Calculated properties

Task: estimate the DFT-PBEsol result for TiHfMg$_{2}$O$_{6}$ (R3, #146).
Answer: enthalpy of formation -3.10 eV/atom

Task: estimate the DFT-PBEsol result for CuNiY$_{2}$C (P4/mmm, #123).
Answer: enthalpy of formation -0.32 eV/atom

Task: estimate the DFT (r2SCAN) result for Sn$_{3}$SrSe$_{4}$ (Pm$\bar{3}$m, #221).
Answer: cell volume per atom 28.3 Å³/atom

Task: estimate the MVS result for TiHfNS (P$\bar{3}$m1, #164).
Answer: near-Fermi-level density of states (DOS, window half-width ≈ 0.2 eV) 0.389 states/eV per atom

Q: What does hybrid DFT (HSE06) give for Pd$_{2}$TiSb (P4/mmm, #123)?
A: The elastic constant C$_{13}$ is 111.4 GPa, the elastic constant C$_{33}$ is 259.2 GPa, the elastic constant C$_{44}$ is 41.59 GPa, the Poisson's ratio (Voigt–Reuss–Hill average) is 0.349, the isotropic aggregate V$_{P}$ is 4.891 km s⁻¹ and the shear sound speed (polycrystalline) is 2.358 km s⁻¹.

Q: What does DFT-PBEsol give for RuCeBa$_{2}$O$_{6}$ (Fm$\bar{3}$m, #225)?
A: The cell volume per atom is 14.6 Å³/atom.

Task: estimate the PET-OMat-S+D3(BJ) (machine-learned potential) result for TiZrHfBa$_{3}$O$_{9}$ (P3m1, #156) (-1% (0001) biaxial strain).
Answer: cell volume per atom 13.9 Å³/atom

Q: What does DFT (r2SCAN) give for GaCuRhTi (F$\bar{4}$3m, #216) (+2.4% (111) biaxial strain)?
A: The computed electronic band gap is 0.00 eV.

Q: What does DFT (r2SCAN) give for SnCdK$_{2}$Br$_{6}$ (R3, #146)?
A: The compression modulus is 24 GPa.

Q: What does SCAN+rVV10 give for CoLuC$_{2}$ (Amm2, #38) (shear strain of +0.75% between the [001] and [010] directions) (remark: doubtful)?
A: The average electron speed at the Fermi level is 2.546 10⁵ m/s.

Q: What does hybrid DFT (HSE06) give for monoclinic Zn₃SSeTe (Cm)?
A: The electron band mass is 0.15 m0.

Q: What does DFT-PBEsol give for CdLi$_{2}$SiSe$_{4}$ (I$\bar{4}$, #82) (-1.6% uniaxial deformation along [100]) (remark: without LO-TO splitting)?
A: The highest Γ-point phonon frequency is 408 cm-1.